{"formula": "Ni vacancy on Al-terminated D513 Ni2Al3(0001)", "case": "bulk-terminated, minimum-surface-energy termination", "xc": "PBEsol + transition-state theory with r²SCAN vibrations", "remark": "the same calculation in r2SCAN missed its lab check on pure metals' adatoms; this ideal face wouldn't be stable in equilibrium", "log10 of the defect's own diffusion coefficient in cm²/s at 300 °C": -18.9, "log10 of the surface mass-transport diffusivity δD in cm³/s at 100 °C (stoichiometric crystal)": -42.2, "log10 of the surface mass-transport diffusivity δD in cm³/s at 300 °C (stoichiometric crystal)": -30.4, "log10 of the surface mass-transport diffusivity δD in cm³/s at 400 °C (stoichiometric crystal)": -27.1}
{"formula": "Pt adatom on Al/Pt-terminated fluorite PtAl2(110)", "case": "ideal bulk-truncated surface", "xc": "PBEsol + transition-state theory with r²SCAN vibrations", "remark": "the same calculation in r2SCAN missed its lab check on pure metals' adatoms; this ideal face wouldn't be stable in equilibrium", "log10 of the defect's own diffusion coefficient in cm²/s at 300 °C (across [-110])": -25.7}
{"formula": "silicon adatom on the silicon-terminated (111) face of C54-phase TiSi2", "case": "top atoms shifted to the lowest form found in the cut's own cell, with a the shortest axis and c the longest", "xc": "PBEsol + transition-state theory with r²SCAN vibrations", "remark": "the same calculation in r2SCAN missed its lab check on pure metals' adatoms; a lower path may exist; the path runs obliquely to this direction", "log10 of the defect's own diffusion coefficient in cm²/s at 300 °C (along [-110])": -8.5, "log10 of the surface mass-transport diffusivity δD in cm³/s at 100 °C (along [-110], stoichiometric crystal)": -27.3, "log10 of the surface mass-transport diffusivity δD in cm³/s at 300 °C (along [-110], stoichiometric crystal)": -21.2, "log10 of the surface mass-transport diffusivity δD in cm³/s at 400 °C (along [-110], stoichiometric crystal)": -19.5}
{"formula": "ZrSi", "sg": "Cmcm", "case": "Zr on Si's site paired with one Si vacancy", "xc": "r²SCAN + transition-state theory with r²SCAN vibrations", "remark": "this method missed its lab check on diffusion in compounds; a lower path may exist", "log10 of the defect's own diffusion coefficient in cm²/s at 300 °C (along b)": -39.3}
{"formula": "the Lu adatom on Al/Lu-terminated C15 Al2Lu(110)", "case": "ideal cut, lowest-energy termination", "xc": "RPBE + transition-state theory with r²SCAN vibrations", "remark": "the same calculation in r2SCAN missed its lab check on pure metals' adatoms; its lowest form is Lu on Al's site plus Al adatom; a lower path may exist; this ideal face wouldn't be stable in equilibrium", "log10 of the defect's own diffusion coefficient in cm²/s at 300 °C (across [-110])": -19.2, "log10 of the surface mass-transport diffusivity δD in cm³/s at 100 °C (across [-110], stoichiometric crystal)": -41.1, "log10 of the surface mass-transport diffusivity δD in cm³/s at 300 °C (across [-110], stoichiometric crystal)": -29.8, "log10 of the surface mass-transport diffusivity δD in cm³/s at 400 °C (across [-110], stoichiometric crystal)": -26.7}
{"formula": "CuAl2", "sg": "I4/mcm", "case": "Al on Cu's site paired with one Cu vacancy", "xc": "PBEsol + transition-state theory with r²SCAN vibrations", "remark": "the same calculation in r2SCAN missed its lab check on diffusion in compounds", "log10 of the defect's own diffusion coefficient in cm²/s at 300 °C (in the basal plane)": -15.2}
{"formula": "Ca adatom on CaSi(010) (CrB prototype, Ca-terminated)", "case": "bulk-terminated, minimum-surface-energy termination", "xc": "r²SCAN + transition-state theory with r²SCAN vibrations", "remark": "this method missed its lab check on pure metals' adatoms; uses lower magnetic states in which it wasn't relaxed", "log10 of the defect's own diffusion coefficient in cm²/s at 300 °C (across [001])": -7.7, "log10 of the surface mass-transport diffusivity δD in cm³/s at 100 °C (across [001], stoichiometric crystal)": -39.0, "log10 of the surface mass-transport diffusivity δD in cm³/s at 300 °C (across [001], stoichiometric crystal)": -28.6, "log10 of the surface mass-transport diffusivity δD in cm³/s at 400 °C (across [001], stoichiometric crystal)": -25.7}
{"formula": "extra Rh atom adsorbed on the terminating Rh/Si layer of MnP-type RhSi(010)", "case": "ideal bulk-truncated surface", "xc": "PBEsol + transition-state theory with r²SCAN vibrations", "remark": "the same calculation in r2SCAN missed its lab check on pure metals' adatoms; a lower path may exist", "log10 of the defect's own diffusion coefficient in cm²/s at 300 °C (across [100])": -22.2, "log10 of the surface mass-transport diffusivity δD in cm³/s at 100 °C (across [100], stoichiometric crystal)": -46.2, "log10 of the surface mass-transport diffusivity δD in cm³/s at 300 °C (across [100], stoichiometric crystal)": -33.0, "log10 of the surface mass-transport diffusivity δD in cm³/s at 400 °C (across [100], stoichiometric crystal)": -29.4}
{"formula": "Ru vacancy on the Al/Ru-terminated (112) surface of Os2Al3-type Ru2Al3", "case": "bulk-terminated, minimum-surface-energy termination", "xc": "RPBE + transition-state theory with r²SCAN vibrations", "remark": "the same calculation in r2SCAN missed its lab check on pure metals' adatoms; this ideal face wouldn't be stable in equilibrium; uses lower magnetic states in which it wasn't relaxed", "log10 of the defect's own diffusion coefficient in cm²/s at 300 °C (along [-110])": -19.6}
{"formula": "TaSi2", "sg": "P6222", "case": "interstitial Ta", "xc": "r²SCAN + transition-state theory with r²SCAN vibrations", "remark": "this method missed its lab check on diffusion in compounds; a lower path may exist", "log10 of the defect's own diffusion coefficient in cm²/s at 300 °C (in the basal plane)": -9.9}
{"formula": "Si monovacancy on the Si termination of CuAl2-type Ta2Si(211)", "case": "ideal bulk-truncated surface", "xc": "RPBE + transition-state theory with r²SCAN vibrations", "remark": "the same calculation in r2SCAN missed its lab check on pure metals' adatoms; its lowest form is Ta vacancy plus Ta on Si's site; another, rearranged cut of this plane is lower; this ideal face wouldn't be stable in equilibrium", "log10 of the defect's own diffusion coefficient in cm²/s at 300 °C (along [-111])": -21.0, "log10 of the surface mass-transport diffusivity δD in cm³/s at 100 °C (along [-111], stoichiometric crystal)": -57.1, "log10 of the surface mass-transport diffusivity δD in cm³/s at 300 °C (along [-111], stoichiometric crystal)": -40.3, "log10 of the surface mass-transport diffusivity δD in cm³/s at 400 °C (along [-111], stoichiometric crystal)": -35.6}
{"formula": "Al1 Re2", "sg": "No. 139", "case": "substitutional Re on the Al sublattice paired with a single Al vacancy", "xc": "RPBE + transition-state theory with r²SCAN vibrations", "remark": "the same calculation in r2SCAN missed its lab check on diffusion in compounds", "log10 of the defect's own diffusion coefficient in cm²/s at 300 °C (in the basal plane)": -29.4}
{"formula": "Si adatom on Ru/Si-terminated Pnma Ru2Si(010)", "case": "ideal bulk-truncated surface", "xc": "r²SCAN + transition-state theory with r²SCAN vibrations", "remark": "this method missed its lab check on pure metals' adatoms; this ideal face wouldn't be stable in equilibrium", "log10 of the defect's own diffusion coefficient in cm²/s at 300 °C (along [100])": -7.9}
{"formula": "the Al adatom on Al-terminated C2/m CuAl(11-1)", "case": "top atoms shifted to the lowest form found in the cut's own cell, cell with β = 125°", "xc": "r²SCAN + transition-state theory with r²SCAN vibrations", "remark": "this method missed its lab check on pure metals' adatoms; its lowest form is Al vacancy plus 2 × Al adatom; a lower form of the defect may exist; this form of the face wouldn't be stable in equilibrium; the path runs obliquely to this direction", "log10 of the defect's own diffusion coefficient in cm²/s at 300 °C (along [1-10])": -10.1}
{"formula": "Lu adatom on LuSi(010) (CrB prototype, Lu-terminated)", "case": "bulk-terminated, minimum-surface-energy termination", "xc": "r²SCAN + transition-state theory with r²SCAN vibrations", "remark": "this method missed its lab check on pure metals' adatoms; uses lower magnetic states in which it wasn't relaxed; this ideal face wouldn't be stable in equilibrium", "log10 of the defect's own diffusion coefficient in cm²/s at 300 °C (along [001])": -6.8, "log10 of the surface mass-transport diffusivity δD in cm³/s at 100 °C (along [001], stoichiometric crystal)": -48.2, "log10 of the surface mass-transport diffusivity δD in cm³/s at 300 °C (along [001], stoichiometric crystal)": -34.6, "log10 of the surface mass-transport diffusivity δD in cm³/s at 400 °C (along [001], stoichiometric crystal)": -30.9}
{"formula": "Mo5Si3 (pentamolybdenum trisilicide)", "sg": "No. 140", "case": "Si_i center", "xc": "PBEsol + transition-state theory with r²SCAN vibrations", "remark": "the same calculation in r2SCAN missed its lab check on diffusion in compounds", "log10 of the defect's own diffusion coefficient in cm²/s at 300 °C (along c)": -5.1}
{"formula": "Pd2Si (dipalladium silicide)", "sg": "No. 189", "case": "V_Si center", "xc": "r²SCAN + transition-state theory with r²SCAN vibrations", "remark": "this method missed its lab check on diffusion in compounds; the vibrations may not be converged with the k-points; a lower path may exist; the crystal distorts easily, so it may depend on the cell; may be far off, as the crystal is nearly unstable", "log10 of the defect's own diffusion coefficient in cm²/s at 300 °C (in the basal plane)": -20.8}
{"formula": "vacancy on the Ru sublattice at the Si-terminated (111) surface of CsCl-type RuSi", "case": "bulk-terminated, minimum-surface-energy termination", "xc": "RPBE + transition-state theory with r²SCAN vibrations", "remark": "the same calculation in r2SCAN missed its lab check on pure metals' adatoms; this ideal face wouldn't be stable in equilibrium", "log10 of the defect's own diffusion coefficient in cm²/s at 300 °C": -21.2, "log10 of the surface mass-transport diffusivity δD in cm³/s at 100 °C (stoichiometric crystal)": -48.6, "log10 of the surface mass-transport diffusivity δD in cm³/s at 300 °C (stoichiometric crystal)": -35.5, "log10 of the surface mass-transport diffusivity δD in cm³/s at 400 °C (stoichiometric crystal)": -31.9}
{"formula": "surface V_Al on RhAl(110) (CsCl prototype, Al/Rh termination)", "case": "ideal bulk-truncated surface", "xc": "r²SCAN + transition-state theory with r²SCAN vibrations", "remark": "this method missed its lab check on pure metals' adatoms", "log10 of the defect's own diffusion coefficient in cm²/s at 300 °C (along [001])": -13.1, "log10 of the surface mass-transport diffusivity δD in cm³/s at 100 °C (along [001], stoichiometric crystal)": -51.4, "log10 of the surface mass-transport diffusivity δD in cm³/s at 300 °C (along [001], stoichiometric crystal)": -36.8, "log10 of the surface mass-transport diffusivity δD in cm³/s at 400 °C (along [001], stoichiometric crystal)": -32.7}
{"formula": "Zr adatom on Al-terminated D023 Al3Zr(110)", "case": "bulk-terminated, minimum-surface-energy termination", "xc": "RPBE + transition-state theory with r²SCAN vibrations", "remark": "the same calculation in r2SCAN missed its lab check on pure metals' adatoms; its lowest form is Zr on Al's site plus Al adatom", "log10 of the defect's own diffusion coefficient in cm²/s at 300 °C (along [-110])": -11.5, "log10 of the surface mass-transport diffusivity δD in cm³/s at 100 °C (along [-110], stoichiometric crystal)": -42.8, "log10 of the surface mass-transport diffusivity δD in cm³/s at 300 °C (along [-110], stoichiometric crystal)": -31.3, "log10 of the surface mass-transport diffusivity δD in cm³/s at 400 °C (along [-110], stoichiometric crystal)": -28.1}
{"formula": "the Si vacancy on Hf/Si-terminated FeB-type HfSi(110)", "case": "ideal cut", "xc": "r²SCAN + transition-state theory with r²SCAN vibrations", "remark": "this method missed its lab check on pure metals' adatoms; a lower path may exist; uses lower magnetic states in which it wasn't relaxed; another, rearranged cut of this plane is lower; this ideal face wouldn't be stable in equilibrium", "log10 of the defect's own diffusion coefficient in cm²/s at 300 °C (across [001])": -23.9, "log10 of the surface mass-transport diffusivity δD in cm³/s at 100 °C (across [001], stoichiometric crystal)": -74.5, "log10 of the surface mass-transport diffusivity δD in cm³/s at 300 °C (across [001], stoichiometric crystal)": -51.1, "log10 of the surface mass-transport diffusivity δD in cm³/s at 400 °C (across [001], stoichiometric crystal)": -44.7}
{"formula": "Al3Nb (niobium trialuminide)", "sg": "No. 139", "case": "substitutional Nb on the Al sublattice paired with a single Al vacancy, D0_22 structure", "xc": "PBEsol + transition-state theory with r²SCAN vibrations", "remark": "the same calculation in r2SCAN missed its lab check on diffusion in compounds", "log10 of the defect's own diffusion coefficient in cm²/s at 300 °C (in the basal plane)": -14.1}
{"formula": "Al3 Pt2", "sg": "No. 164", "case": "substitutional Pt on the Al sublattice paired with a single Al vacancy", "xc": "r²SCAN + transition-state theory with r²SCAN vibrations", "remark": "this method missed its lab check on diffusion in compounds; its lowest form is 2 × Al vacancy plus Pt interstitial; a lower path may exist", "log10 of the defect's own diffusion coefficient in cm²/s at 300 °C (along c)": -13.6}
{"formula": "Ni vacancy on Ni/Si-terminated δ-Ni2Si(001)", "case": "bulk-terminated, minimum-surface-energy termination", "xc": "r²SCAN + transition-state theory with r²SCAN vibrations", "remark": "this method missed its lab check on pure metals' adatoms; a lower path may exist; a lower form of the defect may exist; this ideal face wouldn't be stable in equilibrium", "log10 of the defect's own diffusion coefficient in cm²/s at 300 °C (across [010])": -14.9, "log10 of the surface mass-transport diffusivity δD in cm³/s at 100 °C (across [010], stoichiometric crystal)": -37.8, "log10 of the surface mass-transport diffusivity δD in cm³/s at 300 °C (across [010], stoichiometric crystal)": -27.4, "log10 of the surface mass-transport diffusivity δD in cm³/s at 400 °C (across [010], stoichiometric crystal)": -24.5}
{"formula": "Al2Ti", "sg": "Cmmm", "case": "Al vacancy, with the a axis shorter than b", "xc": "PBEsol + transition-state theory with r²SCAN vibrations", "remark": "the same calculation in r2SCAN missed its lab check on diffusion in compounds", "log10 of the defect's own diffusion coefficient in cm²/s at 300 °C (along b)": -14.7}
{"formula": "Al3 Zr4", "sg": "No. 191", "case": "Zr_i center", "xc": "RPBE + transition-state theory with r²SCAN vibrations", "remark": "the same calculation in r2SCAN missed its lab check on diffusion in compounds; its lowest form is Zr on Al's site plus Al interstitial; a lower path may exist", "log10 of the defect's own diffusion coefficient in cm²/s at 300 °C (along c)": -8.7}
{"formula": "the Hf adatom on Al-terminated D022 Al3Hf(001)", "case": "top atoms shifted to the lowest form found in the cut's own cell", "xc": "PBEsol + transition-state theory with r²SCAN vibrations", "remark": "the same calculation in r2SCAN missed its lab check on pure metals' adatoms; its lowest form is Hf on Al's site plus Al adatom", "log10 of the defect's own diffusion coefficient in cm²/s at 300 °C": -24.3, "log10 of the surface mass-transport diffusivity δD in cm³/s at 100 °C (stoichiometric crystal)": -57.2, "log10 of the surface mass-transport diffusivity δD in cm³/s at 300 °C (stoichiometric crystal)": -40.9, "log10 of the surface mass-transport diffusivity δD in cm³/s at 400 °C (stoichiometric crystal)": -36.4}
{"formula": "Ni vacancy on the Al/Ni-terminated (110) surface of CsCl-type NiAl", "case": "ideal bulk-truncated surface", "xc": "r²SCAN + transition-state theory with r²SCAN vibrations", "remark": "this method missed its lab check on pure metals' adatoms", "log10 of the defect's own diffusion coefficient in cm²/s at 300 °C (along [001])": -20.1, "log10 of the surface mass-transport diffusivity δD in cm³/s at 100 °C (along [001], stoichiometric crystal)": -48.0, "log10 of the surface mass-transport diffusivity δD in cm³/s at 300 °C (along [001], stoichiometric crystal)": -34.3, "log10 of the surface mass-transport diffusivity δD in cm³/s at 400 °C (along [001], stoichiometric crystal)": -30.5}
{"formula": "the Al vacancy on Al-terminated I4/mmm Al4Ca(101)", "case": "ideal cut, lowest-energy termination", "xc": "RPBE + transition-state theory with r²SCAN vibrations", "remark": "the same calculation in r2SCAN missed its lab check on pure metals' adatoms; the barrier is too low for transition-state theory; this ideal face wouldn't be stable in equilibrium", "log10 of the defect's own diffusion coefficient in cm²/s at 300 °C (along [010])": -2.5, "log10 of the surface mass-transport diffusivity δD in cm³/s at 100 °C (along [010], stoichiometric crystal)": -14.3, "log10 of the surface mass-transport diffusivity δD in cm³/s at 300 °C (along [010], stoichiometric crystal)": -12.2, "log10 of the surface mass-transport diffusivity δD in cm³/s at 400 °C (along [010], stoichiometric crystal)": -11.6}
{"formula": "Al adatom on the Al/Sc-terminated L1_2 Al3Sc(100) surface", "case": "bulk-terminated, minimum-surface-energy termination", "xc": "r²SCAN + transition-state theory with r²SCAN vibrations", "remark": "this method missed its lab check on pure metals' adatoms", "log10 of the defect's own diffusion coefficient in cm²/s at 300 °C": -3.2, "log10 of the surface mass-transport diffusivity δD in cm³/s at 100 °C (stoichiometric crystal)": -28.6, "log10 of the surface mass-transport diffusivity δD in cm³/s at 300 °C (stoichiometric crystal)": -21.6, "log10 of the surface mass-transport diffusivity δD in cm³/s at 400 °C (stoichiometric crystal)": -19.7}
{"formula": "Al adatom on Al/Cu-terminated D513 Cu2Al3(11-20)", "case": "ideal bulk-truncated surface", "xc": "RPBE + transition-state theory with r²SCAN vibrations", "remark": "the same calculation in r2SCAN missed its lab check on pure metals' adatoms; this ideal face wouldn't be stable in equilibrium", "log10 of the defect's own diffusion coefficient in cm²/s at 300 °C (across [001])": -11.7}
{"formula": "Si vacancy on Si-terminated fluorite CoSi2(311)", "case": "bulk-terminated, minimum-surface-energy termination", "xc": "PBEsol + transition-state theory with r²SCAN vibrations", "remark": "the same calculation in r2SCAN missed its lab check on pure metals' adatoms; the vibrations may not be converged with the k-points; this ideal face wouldn't be stable in equilibrium", "log10 of the defect's own diffusion coefficient in cm²/s at 300 °C (along [0-11])": -6.9, "log10 of the surface mass-transport diffusivity δD in cm³/s at 100 °C (along [0-11], stoichiometric crystal)": -23.5, "log10 of the surface mass-transport diffusivity δD in cm³/s at 300 °C (along [0-11], stoichiometric crystal)": -19.3, "log10 of the surface mass-transport diffusivity δD in cm³/s at 400 °C (along [0-11], stoichiometric crystal)": -18.2}